## pyrite-type ZnSe₂ (space group No. 205)
r²SCAN+rVV10 results
volume per atom: 21 Å3/atom

## ZnPt₃O₄ (space group No. 218)
DFT-r2SCAN results
calculated density: 12.59 g cm⁻³
energy above the convex hull of competing phases: 156 meV atom⁻¹
electronic density of states at the Fermi level N(E_F): 0.32 per eV per atom

## CuIn₃Se₅ (space group No. 1)
DD-r²SCANH with spin-orbit coupling results
calculated bandgap: 1.2 eV
experiment: CuIn3Se5 (phase not stated): band gap 1.23 eV

## LiUCo₂B₈ (space group No. 26), (104) facet
DFT-r2SCAN results
surface energy γ: 2.1 J/m^2

## CaTiNiPtBi2 (space group I212121)
DFT-r2SCAN results
K_0: 89 GPa

## Ho₅CuBi₃ (space group No. 193)
DFT-r2SCAN results
remark: 4f moments left out; the magnetic order is undecided
total magnetic moment per atom: 0.0 μB per atom

## YTiTaO₆ (space group No. 33)
DFT-r2SCAN results
total magnetic moment per atom: 0.0 μB per atom

## AgInO₂ (space group No. 166), temperature: 300, grain: 50
Boltzmann equation in PET-MAD, on a structure that the potential relaxed and DFT didn't results
orientationally averaged lattice thermal conductivity κ_lat with grain-boundary scattering (d = 50 nm, T = 300 K, ML potential, BTE): 7.82 W/(m K)

## BiSnSe₂ (space group No. 123)
r²SCAN+rVV10 results
Drude plasma frequency for E ∥ a: 5.28 eV
intraband plasma frequency for b-axis polarisation: 5.28 eV
Drude plasma frequency for E ∥ c: 5.74 eV
free-carrier plasma frequency along the direction where it is highest: 5.74 eV

## CuMg₃O₄ (space group No. 142)
r²SCAN+U+rVV10 results
calculated density: 4.48 g cm⁻³
energy above the convex hull of competing phases: 22 meV atom⁻¹

## Cs₂PbCdBr₃Cl₃ (space group No. 146), start: r²SCAN, carriers: both
G0W0 from r²SCAN results
hole mass m_h at the G_0W_0 level (max. over directions): 0.62 m₀
assured valence-band density of states effective mass in the G0W0 approximation: 1.63 m₀
N_v*K* (holes, G_0W_0): 4.4
assured G₀W₀ valence-band complexity factor: 4.4

## Nb2V4O9 (space group P-3c1)
r²SCAN+U results
calculated Kane energy at the minimum direct band gap: 0.22 eV
calculated absorption onset relative to the band gap: 0.03 eV
birefringence at 589 nm: 0.341
refractive index at 589 nm: 1.91

## RbZn2Sb2 (space group I4/mmm)
DFT-r2SCAN results
rigidity modulus: 14 GPa
Young's modulus E: 37 GPa

## Pd2Pt3Se5 (space group P-43m)
DFT-r2SCAN results
calculated bandgap: 0.0 eV

## Nb2MoSe (space group P4/nmm)
DFT-r2SCAN results
calculated density: 8.09 g cm⁻³
energy above the convex hull of competing phases: 93 meV atom⁻¹
cohesive energy E_c: 5.68 eV per atom
electronic density of states at the Fermi level N(E_F): 0.83 per eV per atom

## NiCoO3 (space group R-3)
r²SCAN+U results
volume per atom: 9 Å3/atom

## MnCoB₂ (space group No. 26)
DFT-r2SCAN results
formation energy from the elements: -0.3 eV per atom

## Ga₂Al₄O₉ (space group No. 165), temperature: 300
Boltzmann equation in r²SCAN results
average lattice thermal conductivity at room temperature from the Boltzmann transport equation with r2SCAN: 15.65 W/(m K)
lowest directional κ_L at room temperature (r2SCAN): 14.6 W/(m K)
lattice thermal conductivity anisotropy ratio κ_max/κ_min at room temperature (BTE, r2SCAN): 1.22
mean fractional phonon linewidth at room temperature from r²SCAN Boltzmann transport calculations: 1.10 %
r2SCAN BTE coherent share of κ_lat at room temperature: 5.00 %

## KBa₃Mn₆Ga₂As₈ (space group No. 164), (10-11) facet
DFT-r2SCAN results
surface energy γ: 0.9 J/m^2

## Cs2Al7Sb5 (space group P-4m2)
DFT-HSE06 results
calculated bandgap: 0.0 eV

## YAl₇N₈ (space group No. 156)
DFT-r2SCAN results
static ε_r: 9

## ScTaC₂ (space group No. 166)
r²SCAN, from the Fermi surface results
average plasma frequency: 3.76 eV

## ZnBe₄Te₅ (space group No. 119), temperature: 300
DFT-r2SCAN results
lattice thermal conductivity along the c axis at room temperature (BTE, r2SCAN): 14.13 W/(m K)
lattice thermal conductivity enhancement on isotopic purification at room temperature (r2SCAN): 20.4 %

## KMn₇O₁₂ (space group No. 204)
DFT-PBEsol results
electrical resistivity due to phonon scattering at room temperature along the least resistive direction: 111.38 uOhm cm
mean spin polarisation of the phonon-limited current: 51 %
magnitude of the average transport spin polarization (electron–phonon scattering only): 51 %
maximum spin polarization of the phonon-limited current over all directions: 51 %

## CsRbHfO₃ (space group No. 62)
r²SCAN+rVV10 results
total magnetic moment per atom: 0.0 μB per atom

## KTl3Te2SeS (space group P21), temperature: 300, bands: hse06, carriers: electrons, doping: 19
strained cells' stresses (r²SCAN+rVV10) results
longitudinal modulus M passed to AMSET: 44 GPa

## Bi₂GeO₅ (space group No. 36)
HSE06 with spin-orbit coupling results
HSE06 spin splitting at the conduction band minimum: 0.000 meV
HSE06 linear spin-splitting constant α_CBM: 0.18 eV Å
relative weight of the Rashba component in the HSE06 conduction-band-edge spin texture: 3 %
fraction of the CBM spin texture along a single axis (HSE06): 66 %
overall single-axis fraction of the CBM spin texture (HSE06): 66 %
ΔE_valley (VBM, HSE06): 0.000 meV

## BaGeO₃ (space group No. 185)
DFT-HSE06 results
calculated E_g^dir: 5.65 eV
calculated density: 5.98 g cm⁻³
energy above the convex hull of competing phases: 140 meV atom⁻¹
experiment: BaGeO3 (hexagonal): density 4.73 g/cm³

## CuZnAuSiTe4 (space group I-4), temperature: 600, bands: hse06, carriers: electrons, doping: 19
strained cells' stresses (r²SCAN+rVV10) results
longitudinal modulus M passed to AMSET: 93 GPa

## MgMn(CO3)2 (space group R-3), temperature: 300
r²SCAN+U results
remark: without scattering by spins
maximum directional κ_L at room temperature from the r2SCAN+U phonon Boltzmann transport equation: 9.00 W/(m K)
directionally averaged isotopically pure lattice thermal conductivity κ_lat at room temperature from the Boltzmann transport equation with r²SCAN+U: 8.58 W/(m K)
lattice thermal conductivity along the a axis at room temperature from the Boltzmann transport equation with r2SCAN+U: 9.00 W/(m K)
r2SCAN+U phonon thermal conductivity in the b direction at room temperature from the Boltzmann transport equation: 9.00 W/(m K)
c-axis lattice thermal conductivity at room temperature from the Boltzmann transport equation with r2SCAN+U: 7.59 W/(m K)

## RbAgCuTaTe₄ (space group No. 40)
DFT-r2SCAN results
formation energy from the elements: -0.6 eV per atom

## Ba₂AlTaO₆ (space group No. 225), temperature: 300
DFT-r2SCAN results
max. principal κ_L (300 K, BTE, r2SCAN): 8.93 W/(m K)
lattice contribution to the thermal conductivity at room temperature (directional average, single isotope per element, r2SCAN + BTE): 8.97 W/(m K)
four-phonon scattering fraction for heat-carrying modes at room temperature from the Boltzmann transport equation with r2SCAN: 4.0 %
cutoff MFP giving half of the total lattice thermal conductivity at room temperature by the BTE with the r2SCAN meta-GGA: 55.4 nm
phononic thermal conductivity κ_ph parallel to the crystallographic a axis at room temperature from the BTE at the r2SCAN level: 8.93 W/(m K)
lattice thermal cond. κ_latt ∥ b (T = 300 K, r2SCAN, Boltzmann eq.): 8.93 W/(m K)